First-principles data

TaTe3 (P21/m), neutral vacancy on the tellurium sublattice (site 5 of 6), 32-atom supercell
functional: vdW-DF-cx
remark: doubtful
net magnetic moment of the simulation cell (spin only): 0.011 μB

(100) Rh2ScSi2 surface (I4/mmm), d_slab = 5.9 Å
functional: DFT (PBEsol)
surface energy per unit area: 2.16 J m⁻²

In3Ga5N8 (Cm), neutral H interstitial, 32-atom cell, from the pure elements
functional: DFT (PBEsol)
energy of formation: 1.51 eV

Se2Te2TiZr, substitutional bromine impurity at the tellurium site (site 4 of 4) in a sheet, substituted fraction x = 1/12
functional: AM05
remark: doubtful
DOS near EF (about ±0.4 eV): 0.474 states/eV per atom

GaRh5S8 (F222), neutral hydrogen interstitial, 28-site supercell, all Δμ = 0 relative to the elemental phases
functional: rev-vdW-DF2
remark: doubtful: it includes the strain energy of another functional's geometry
energy of formation: -0.22 eV

Zr6InAl (Pm-3), V substituting for Zr, 1 in 24
functional: DFT (r2SCAN)
spin polarization near the Fermi level: 4.36 %
net magnetic moment of the simulation cell (spin only): 2.817 μB
maximum atom-resolved spin moment: 2.158 μB

Co4NbW (P-3m1), neutral hydrogen interstitial, 36-atom supercell
functional: DFT (PBEsol)
DOS near EF (about ±0.4 eV): 1.423 states/eV per atom

ZrNiSi (I4/mmm), (001) surface, 12.9 Å film
functional: DFT (r2SCAN)
nearest-neighbor distance averaged over all atoms: 2.483 Å
z_max − z_min of the slab's atomic positions: 10.49 Å
closest atom–atom distance: 2.355 Å

Hf2NZr (Pnna), neutral zirconium self-interstitial, 32-site supercell, all Δμ = 0 relative to the elemental phases
functional: optB88-vdW
remark: doubtful: it includes the strain energy of another functional's geometry
energy of formation: 4.38 eV

C2TaZr, thin (010)-oriented layer, roughly 9 Å in thickness, outermost Ta sites occupied by Al
functional: GAM
calculated VBM–CBM gap: 0.00 eV

MgTi2Sn (P4/mmm), Pb substituting for Mg, 25% Pb
functional: hybrid DFT (HSE06)
DOS near EF (about ±0.4 eV): 0.550 states/eV per atom

UB2 (P6/mmm), Nb substituting for U, 1 in 12
functional: r2SCAN+SOC
DOS near EF (about ±0.4 eV): 0.938 states/eV per atom

ClGdH2O2 (P21/m)
functional: hybrid DFT (HSE06)
calculated largest spacing between adjacent energy levels near the Fermi level: 6.079 eV
calculated HOMO-LUMO energy gap ΔEHL: 6.079 eV
maximum atom-resolved spin moment: 6.949 μB

Ga2HgSe2, thin (010)-oriented layer, thickness ≈ 9 Å, indexed as {11-20} in the underlying hexagonal cell
functional: hybrid DFT (HSE06)
calculated VBM–CBM gap: 1.40 eV

SnTiO3 (P-1)
functional: hybrid DFT (HSE06)
lattice parameter a: 3.663 Å
b lattice parameter: 6.439 Å
lattice constant c: 6.834 Å

Bi4HfNi4Zr2 (Fmm2), neutral vacancy on the bismuth sublattice (8-fold site), 33-atom supercell
functional: DFT (r2SCAN)
average outward movement of the atoms coordinating the defect site: -0.013 Å
largest displacement magnitude among host-lattice atoms: 0.171 Å

(100) K2Sn3Te5 surface (C2/m), d_slab = 20.4 Å
functional: DFT-LDA
ionization potential: 3.92 eV

Al2N6Sc3Y (C2/m)
functional: RS-DDH
calculated largest spacing between adjacent energy levels near the Fermi level: 1.289 eV
calculated HOMO-LUMO energy gap ΔEHL: 1.289 eV

(11-20) GaInTe surface (P3m1), d_slab = 4.2 Å
functional: TM
electron affinity: 3.86 eV

Se2SnTa (P63/mmc), neutral vacancy on the tantalum sublattice, 32-atom supercell
functional: r2SCAN-L
DOS near EF (about ±0.4 eV): 0.441 states/eV per atom

(001) Au3Sn2Sr surface (C2/m), d_slab = 13.2 Å
functional: DFT-LDA
calculated VBM–CBM gap: 0.00 eV

Ba4OS3 (P-43m)
functional: MACE-MPA-0 (machine-learned potential)
mean atomic volume: 39.1 Å³/atom

LaInOSe2 (Aem2), (110) surface, 5.3 Å film
functional: DFT (r2SCAN)
electron affinity: 3.29 eV

Ni2SnZr (P63/mmc)
functional: HISS
calculated VBM–CBM gap: 0.00 eV
observed: Ni2SnZr (Heusler, Fm-3m): band gap 0 eV (a metal, no gap)

Mg2O7V2 (P-1), substitutional arsenic impurity at the oxygen site (site 2 of 7), dopant: As, 7.14%
functional: revM11
remark: doubtful
calculated largest spacing between adjacent energy levels near the Fermi level: 7.267 eV

MnFeZnAl (Pmmm)
functional: DFT-LDA
DOS near EF (about ±0.4 eV): 0.714 states/eV per atom
spin polarization near the Fermi level: -36.26 %
maximum atom-resolved spin moment: 2.551 μB

(11-20) RbSTl surface (P3m1), d_slab = 4.3 Å
functional: r2SCAN+D3(BJ)-ATM
surface energy per unit area: 0.29 J m⁻²

(0001) Pd2Pt3Zn4 surface (P-3m1), d_slab = 8.0 Å
functional: DFT (PBEsol)
surface energy per unit area: 1.73 J m⁻²

Cd5S3Te2 (Cm), substitutional arsenic impurity at the sulfur site (site 2 of 3), substituted fraction x = 1/9
functional: hybrid DFT (HSE06)
remark: doubtful: the k-mesh, or the interpolation on it, may be too coarse
net magnetic moment of the simulation cell (spin only): 0.000 μB

Bi4SbSc5 (Immm), neutral vacancy on the scandium sublattice (site 1 of 3), 30-atom supercell
functional: DFT (r2SCAN)
DOS near EF (about ±0.4 eV): 0.292 states/eV per atom

(11-20) Rb2S4ScY surface (P-3m1), d_slab = 9.8 Å
functional: hybrid DFT (HSE06)
calculated VBM–CBM gap: 2.92 eV

CoPt2 (I41/amd), (110) surface, 6.7 Å film
functional: DFT (PBEsol)
net magnetic moment μ: 0.90 μB per atom